{"compound": "dicesium potassium hexacyanoferrate(III)", "space_group": "P2_1/c", "method": "r2SCAN", "mean Cs on-site force constant [N/m]": 21, "mean K on-site force constant [N/m]": 41, "mean Fe on-site force constant [N/m]": 500, "mean C on-site force constant [N/m]": 705, "mean N on-site force constant [N/m]": 610}
{"compound": "AgAl5Se8", "space_group": "P-42m", "method": "r2SCAN+rVV10", "mean Ag on-site force constant [N/m]": 57, "mean Al on-site force constant [N/m]": 169, "mean Se on-site force constant [N/m]": 137}
{"compound": "MgZnSe2", "space_group": "I-42d", "method": "r2SCAN+rVV10", "mean Mg on-site force constant [N/m]": 102, "mean Zn on-site force constant [N/m]": 98, "mean Se on-site force constant [N/m]": 128}
{"compound": "Rb2HgSnTe4", "space_group": "I-42m", "method": "r2SCAN+rVV10", "mean Rb on-site force constant [N/m]": 29, "mean Hg on-site force constant [N/m]": 52, "mean Sn on-site force constant [N/m]": 148, "mean Te on-site force constant [N/m]": 74}
{"compound": "NaCl-type gallium telluride", "method": "r2SCAN", "mean Ga on-site force constant [N/m]": 40, "mean Te on-site force constant [N/m]": 62}
{"compound": "silicon pyrophosphate", "space_group": "P2_1/c", "method": "r2SCAN", "mean Si on-site force constant [N/m]": 459, "mean P on-site force constant [N/m]": 1052, "mean O on-site force constant [N/m]": 429}
{"compound": "cesium praseodymium sulfate", "space_group": "Pnna", "method": "r2SCAN", "mean Cs on-site force constant [N/m]": 32, "mean Pr on-site force constant [N/m]": 200, "mean S on-site force constant [N/m]": 1228, "mean O on-site force constant [N/m]": 356}
{"compound": "lithium manganese silicate", "space_group": "Pc", "method": "r2SCAN+U", "mean Li on-site force constant [N/m]": 74, "mean Mn on-site force constant [N/m]": 185, "mean Si on-site force constant [N/m]": 719, "mean O on-site force constant [N/m]": 277}